Within ωB97X-D3(BJ), gaseous AsF2Br (name: bromodifluoroarsine) is found to have a central atom–ligand distance d(As–F) of 1.724 Å, a d(As–Br) of 2.306 Å, a bond angle ∠(Br–As–F) of 98 ° and a F–As–F interatomic angle of 95 °.
gaseous AsF was studied in PBE0-D3(BJ), where its r(As-F) between the central atom and the ligand equals 1.740 Å, its IAO net atomic charge on the central arsenic atom equals 0.50 e and its net atomic charge of the central arsenic atom by Bader partitioning equals 0.68 e.